Calculated properties

With ωB97M-V//r²SCAN+rVV10, we obtain for the reaction Ba* + F* + Si(CH3)3(OCH3)(g) → Ba(OCH3)* + SiF(CH3)3(g) at a top Ba atom (originally bonded to 7 F) on BaF2(111) facet (surface area of 1.48 nm² per cell) (remark: not checked against measurements) a reaction energy of the ligand's uptake of 0.39 eV.

With G0W0@ωB97X-D3(BJ)//ωB97X-D3(BJ), we obtain for gaseous Ru(acac)2(CO) (name: bis(acetylacetonato)(carbonyl)ruthenium) (remark: not checked against measurements) an electron binding energy of occupied level 1, numbered downward from the highest with degenerate levels taken together of 7.5 eV, an electron binding energy of occupied level 2, numbered downward from the highest with degenerate levels taken together of 7.9 eV, an electron binding energy of occupied level 3, numbered downward from the highest with degenerate levels taken together of 8.6 eV, an electron binding energy of occupied level 4, numbered downward from the highest with degenerate levels taken together of 8.8 eV, an electron binding energy of occupied level 5, numbered downward from the highest with degenerate levels taken together of 9.4 eV and an electron binding energy of occupied level 6, numbered downward from the highest with degenerate levels taken together of 9.8 eV.

With r2SCAN, we obtain for substitutional W on the Al sublattice at the Al3Sc(111)/N-terminated wurtzite AlN(000-1) coincidence interface (most compressed Al site, solute density 1/1.16 nm⁻², coincidence cell 4:13, twist 13.9°, ε(AlN) = 3.2%, 3.2%) (remark: not checked against measurements; an idealized interface, with no sites tried inside the AlN) a segregation energy E_seg (zero: solute substituting in bulk Al3Sc, negative: bound) of -0.25 eV.

Calculations on the band of the Si-O stretch of OH bonded to Si (mixed with the bend of OH bonded to Si; motion of the slab's own bonds; 5 modes per cell) at the reacting site before the step Y-O-H* + HfCl4 → Y-O-HfCl3* + HCl (earlier: YCp3 binds at O-H and loses Cp as CpH, then H2O replaces the grafted group's Cp with OH, releasing CpH (twice)) on alpha-cristobalite SiO2 (101) surface carrying 4.9 × 10¹⁴ single silanols/cm² (in-plane cell area of 1.6 nm²) with r²SCAN+rVV10 (remark: such values missed their lab check in r2SCAN+rVV10; one OH had gained or lost an atom beforehand, which the equation doesn't show; noisy force constants) yield a ν̃_harm of the band's lowest-wavenumber component of 882 1/cm, a highest harmonic normal-mode frequency within the band of 954 1/cm, a harmonic IR band position for out-of-plane polarization of 938 1/cm and a harmonic vibrational frequency (E ∥ surface) of 907 1/cm.

With r²SCAN+rVV10, we obtain for the band of the antisymmetric Ti-O stretch of OH bonded to three Ti (2 modes per cell) at the reacting site before the step O-H* + SiMe3(NMe2) → O-SiMe3* + HNMe2 on TiN(111) with a full next-N-site layer of O, one in three of them bearing H (in-plane cell area of 0.9 nm²) (remark: not checked against measurements; an idealized termination; less sure, as it couples to atoms that were held) an absolute IR intensity A per cell (E-field perpendicular to the surface) of 0.0 km/mol.

Calculations on Ca on Al's site in wurtzite AlN in P63mc (charge +1, spin 1, about Cs symmetry, nucleus: Al with 4 N at 1.86 to 1.91 Å, 1.91 Å from the atom with the most spin, mean of 2 alike) with PBEsol on HSE06 geometries yield a quadrupole coupling constant C_Q(²⁷Al) of 4.96 MHz and a net spin within the atom's Voronoi cell of -0.001 electrons.

Calculations on In2O3 (Ia-3) with Pb on 6.25% of the In sites (1.9×10²¹ cm⁻³) (periodic array of neutral dopants, site beside 6 O, at the undoped r2SCAN lattice, site symmetry 2) with r2SCAN (remark: not checked against measurements; another form is close in energy, and other methods may prefer it) yield a mean radius R_1 of the first coordination shell of Pb of 2.262 Å, a minimum nearest-neighbor bond length d_min of Pb of 2.200 Å, a longest bond length around Pb of 2.308 Å, a Pb off-center displacement of 0.02 Å, a ⟨d_NN⟩ of the replaced atom in the pure host of 2.189 Å and a mean lattice strain Δa/a on cell relaxation of 0.512 %.

Calculations on randomly placed interstitial C atoms in CoSi in P213 (6.2 per 100 lattice sites, begun with parallel moments, atoms at rest, averaged over directions, two spin channels in parallel) with LDA + Kubo-Greenwood on PBEsol geometries (remark: not checked against measurements; spin mixing could raise it; unreliable and perhaps mostly an artifact, as the method gives even the perfect crystal a sizable resistivity; the host has few or slow carriers, so it may be off severalfold; the interstitials may not be on their most stable site; another site could change it twofold or more; a cell changed shape, which a film might not allow; not fully relaxed) yield an electrical resistivity in the T → 0 limit of 364 μΩ cm and a residual resistivity per unit defect concentration of 58 μΩ cm per % of sites.

With harmonic transition-state theory on rev-vdW-DF2, we obtain for CHCHN(ads) → HCN(ads) + CH(ads) on NiSi(010) (Ni–Si termination, axis order b < a < c) (remark: this method missed its lab check on barriers; the barrier may be too low, as DFT didn't follow the whole path) a log10 of the forward rate coefficient in s⁻¹ at 200 °C of 0.1, a log10 of the forward rate coefficient in s⁻¹ at 300 °C of 2.4, a log10 of the forward rate coefficient in s⁻¹ at 400 °C of 4.0 and a base-10 logarithm of the per-site reverse rate constant in s⁻¹ at 300 °C and unit coverages of 3.2.

With HSE06 on r²SCAN geometries, we obtain for an O atom (bonded to 2 Ga and 1 Zn; 3.45 Å from the defect) at interstitial H (charge +1; as a hydroxyl; nearest metals Zn at 2.5 Å, Ga at 2.5 Å, Zn at 2.6 Å, Zn at 2.9 Å and Zn at 3.1 Å) in a-Ga-Zn-O (cation ratio Ga:Zn = 1:2) (remark: such values missed their lab check; a learned potential made the glass) a NQCC C_Q for ¹⁷O of 5.18 MHz.

With rev-vdW-DF2, we obtain for solid Ti(C6H10NO2)2(OtBu)2 (C6H10NO2 has SMILES CC([O-])=CC(=O)N(C)C) (2 formula units per primitive cell of the C2/c molecular crystal) (remark: this method missed its lab check on differences between like compounds) a zero-point energy difference (gas − solid) of -5.4 kJ/mol.

Calculations on the Ba(Hf)–S(O) center in monoclinic hafnium oxide (charge 0, on the O site with 3 Hf at 2.04 to 2.14 Å, atom: S with 1 O at 1.68 Å, 5 Hf at 2.42 to 3.24 Å and 1 Ba at 2.74 Å, part of the defect) with r²SCAN ΔSCF (remark: such values missed their lab check, which had only other elements) yield a S 2p core-level shift with respect to S_O in the 0 charge state of 2.80 eV, an initial-state term of ΔE_B(S 2p) (reference: S on the O site, defect charge 0) of 2.74 eV and a core-hole screening contribution to the S 2p binding-energy shift with respect to substitutional S_O with charge 0 of 0.06 eV.

Calculations on the second transition state in the aqueous cleavage of the Si-O bond of Si(CH3)F2-OSiH3 (a cluster model of a low-k organosilicate) by water (3 further explicit waters, in pure water, associative path; at this point: Si-O breaks and 3 H transfers) with B3LYP-D4/C-PCM yield an interatomic distance r(Si-O) for the bond to the departing group of 1.811 Å and an imaginary-mode frequency ν_i (magnitude) of 603 1/cm.

With TASK on r²SCAN geometries, we obtain for α-Ga2O3 (R-3c) with Ge on 1.56% of the Ga sites (6.5×10²⁰ cm⁻³) (periodic array of neutral dopants, at the undoped r2SCAN lattice, no spin-orbit coupling) (remark: not checked against measurements) an E_F relative to the CB edge (undoped host, equal number of excess electrons, jellium countercharge) of 0.825 eV.

Calculations on a free-standing 3.03 nm thick (10-10) film of WC in P-6m2 (24 atomic layers, unlike faces with the top one C-terminated, 300 K, current along [1-210]) with r2SCAN (remark: not checked against measurements; magnetic here, unlike the bulk, perhaps spuriously; functionals differ widely on its moments; another spin state competes) yield a ballistic conductance per unit width at E − E_F = -0.2 eV of 20.5 G₀/nm, a ballistic conductance per unit width at E − E_F = -0.1 eV of 18.3 G₀/nm, a ballistic conductance per unit width at E − E_F = +0.1 eV of 14.4 G₀/nm and a ballistic conductance per unit width at E − E_F = +0.2 eV of 13.0 G₀/nm.

Calculations on Ti substituting for Al at the coincidence interface of RuAl(110) with N-terminated TiN(111) (one solute atom per 1.64 nm², matched at 13:21 surface cells, rotated by 11.3°, TiN strained by 1.7% and -1.2%) with r2SCAN (remark: not checked against measurements; an idealized interface, with no sites tried inside the TiN; the host has moments that may be an artifact; may not be fully relaxed) yield a free-surface segregation energy from a substitutional site in bulk RuAl (negative if bound), solute on the RuAl fracture surface of -0.06 eV.

With r²SCAN with a full core hole, we obtain for an O atom (neighbours Ga at 1.80 Å (which has 4 O), Ga at 1.87 Å (4 O), Ga at 2.07 Å (5 O)) in a-Ga-Zn-O (cation ratio Ga:Zn = 2:1) (defect-free, quenched sample 5, rearranged to a lower-energy structure, broadened by 1 eV, energy axis aligned to the experimental ZnO peak) (remark: such values missed their lab check; a learned potential made the glass) an O K-edge absorption onset at a cross section of 0.25 Mb of 532.34 eV, an absorption-weighted mean photon energy ⟨E⟩ at the O K edge from 528 to 548 eV of 538.74 eV, an O K-edge XAS peak position (1st of 3 peaks) of 534.1 eV, an energy of the 2nd of 3 peaks in the O K-edge XANES of 536.4 eV and a position of the 3rd of 3 oxygen K-edge X-ray absorption peaks of 539.0 eV.

Calculations on HNEt2 adsorbed on Si(111), with one H on each top Si atom (0.87 intact molecules per nm²) with r²SCAN+rVV10 yield a minimum non-bonding H···H separation, adsorbate to surface of 2.16 Å.

With r2SCAN, we obtain for the substitutional-interstitial Ir-H pair (Ir on the Cu site) in Cu (copper) in Fm-3m (108-site supercell, pair separation 1.69 Å, 3 common host neighbors, H coordinated by 3 Cu) (remark: not checked against measurements) an E_b (positive if bound) of -0.082 eV.

Calculations on V(Ti) in anatase titanium dioxide in I4_1/amd (total magnetic moment 1 μB for q = -1 and 0 μB for q = -2, metastable configuration at q = -1) with DD-r²SCAN (remark: one charge is never the lowest (negative U)) yield a mass-weighted structural difference ΔQ = (Σ m_i ΔR_i²)^½ between charge states -1 and -2 of 4.17 amu^½ Å and a peak atomic displacement for the -1/-2 charge-state pair of 0.56 Å.

Calculations on a Ga atom (bonded to 4 O at 1.82 to 1.89 Å; 3.7 Å from the defect's centre; 1.5 Å into the amorphous InGaZnO4 from the interface) at C on O's site with added F (charge +5; 4.4 Å into the amorphous InGaZnO4 from the interface) in a stack of amorphous SiO2 on amorphous InGaZnO4 (model 2) with r²SCAN ΔSCF on HSE06 geometries (remark: atoms' shifts narrowly missed their lab check; one small model of the interface; includes a wider rearrangement of the stack; an unsure alignment; atoms move off their sites) yield a Ga 2p chemical shift relative to the same atom in the absence of the defect of 1.57 eV.

Calculations on pyridine adsorbed on GaAs(110), with one OH on each top Ga and one H on each top As (coverage 0.74 per nm², intact) with r²SCAN+rVV10 (remark: the surface is metastable, as it has a lower form) yield a shortest O-H···N hydrogen bond length, from surface H to acceptor N of 1.94 Å.

Calculations on the Mo(100) slab with a single Zr-for-Mo substitution at 1.4 Å depth with RPBE on rescaled rev-vdW-DF2 geometries (remark: the same calculation in rev-vdW-DF2 missed its lab check on pure metals) yield a substitutional energy of Zr at the Mo site (μ_Zr and μ_Mo from the pure solids) of 0.04 eV and a segregation energy relative to the equivalent site 4.6 Å below the surface (negative if this site is favored) of -0.18 eV.

With HSE06 (relaxed in HSE06), we obtain for an O vacancy holding one H in amorphous In-Ta oxide (In:Ta = 5:1) (mean over sites, Fermi level at the conduction band minimum, against ½O2 and ½H2) (remark: a learned potential made the glass; not checked against measurements; single trapped electrons weren't searched, and may be lower in hybrids) an E_f (q = +1) of 3.28 eV.